Simulation summary

[hybrid DFT (HSE06)] baddeleyite-type HfO2, N_O–Ta_Hf pair, charge -1, spin 1/2, on the O site with 4 Hf at a mean 2.20 Å, about C1 symmetry, nucleus: Hf with 6 O at 2.06 to 2.26 Å and 1 N at 2.11 Å, 3.48 Å from the atom with the most spin (remark: hardly checked against measurements for such a metal; the isotropic part lacks core polarization): ¹⁷⁷Hf Fermi contact hyperfine interaction = 20.7 MHz, ¹⁷⁷Hf anisotropic hyperfine parameter b (A∥ = a + 2b) = -0.58 MHz